{"compound": "OH-terminated α-cristobalite SiO2(101) bearing 4.9 single Si–OH groups per square nanometer", "system": "C atom (in C4H11OSi; bonded to 2 H, O and C) of the adsorbed product of the step O-H* + SiMe3(OEt) → O-SiMe2(OEt)* + CH4, at a coverage of 0.61/nm²", "method": "HSE06 ΔSCF on r2SCAN+rVV10 geometries", "remark": "not checked against measurements; the product may have lower forms", "core-level C 1s binding-energy shift (relative to C bonded to 2 H, O and C in gaseous SiMe3(OEt)) [eV]": 0.65}